{"compound": "V_O–2H complex near the o-Hf0.5Zr0.5O2(100)/a-Al2O3 interface", "system": "0.7 Å into the amorphous Al2O3 from interface 1", "method": "DFT-r2SCAN", "remark": "one site in one model; shallow levels aren't counted; the passivant doesn't stay bonded at the defect", "equilibrium defect charge state for E_F at the orthorhombic Hf0.5Zr0.5O2 VBM [e]": 4, "lowest-formation-energy charge state at the CBM of orthorhombic Hf0.5Zr0.5O2 [e]": 0.00}